Computed values

compound & system & method & remark & electronic reaction energy [eV] & reaction free energy with each gas at 1 bar (200 °C) [eV] & reaction free energy with each gas at 1 bar (300 °C) [eV] & reaction free energy with each gas at 1 bar (400 °C) [eV] \\
\hline
reaction W((CH3)3CN)2(N(CH3)2)2(g) + BH3(g) → W(s) + BH2N(CH3)2(g) + HN(CH3)2(g) + 3 C2H4(g) + 2 HCN(g) + 2 H2(g) & - & optB88-vdW//rev-vdW-DF2 & this method missed its lab check, putting depositions too far uphill & 5.54 & -0.16 & -1.19 & -2.23 \\
reaction Ru(PhEt)(chd)(g) + 5/2 CH3OH(g) → Ru(s) + 7 C2H4(g) + 5/2 CO(g) & PhEt: ethylbenzene, chd: 1,3-cyclohexadiene & rev-vdW-DF2 & this method missed its lab check, putting depositions too far uphill & 5.58 & 0.14 & -0.86 & -1.85 \\
reaction MoOCl4(g) + 3 HCOOH(g) → Mo(s) + 3 CO2(g) + 4 HCl(g) + H2O(g) & - & rev-vdW-DF2 & this method missed its lab check, putting depositions too far uphill & 0.84 & -1.94 & -2.44 & -2.94 \\
ZrSi$_2$(s) formation via ZrF$_4$(g) + 4 SiH$_2$Cl$_2$(g) → ZrSi$_2$(s) + 2 SiF$_2$(g) + 8 HCl(g) & - & optB88-vdW//rev-vdW-DF2 & this method missed its lab check, putting depositions too far uphill & 8.77 & 5.54 & 4.91 & 4.28 \\
reaction Ir(acac)3(g) + 3 chd(g) → Ir(s) + 7/2 C6H6(g) + 6 CH3CHO(g) & acac: acetylacetonate, chd: 1,3-cyclohexadiene & RPBE//rev-vdW-DF2 & this method missed its lab check, putting depositions too far uphill & -1.28 & -6.26 & -7.18 & -8.10 \\
reaction MoCl4(g) + 6 Si2Cl6(g) → MoSi2(s) + 10 SiCl4(g) & - & optB88-vdW//rev-vdW-DF2 & this method missed its lab check, putting depositions too far uphill & -3.68 & -5.01 & -5.24 & -5.46 \\
reaction Ni(dmap)2(g) → Ni(s) + Hdmap(g) + CH3N(CH3)CH2C(CH3)O(g) & Hdmap: 1-dimethylamino-2-propanol, dmap: 1-dimethylamino-2-propoxide & r²SCAN+rVV10//rev-vdW-DF2 & this method missed its lab check, putting depositions too far uphill & 0.37 & -0.90 & -1.14 & -1.38 \\
reaction Co(iPr-dad)2(g) + 10 H2(g) → Co(s) + 4 HCN(g) + 12 CH4(g) & iPr-dad: 1,4-diisopropyl-1,4-diazabutadiene & optB88-vdW//rev-vdW-DF2 & this method missed its lab check, putting depositions too far uphill & -3.24 & -7.20 & -8.16 & -9.08 \\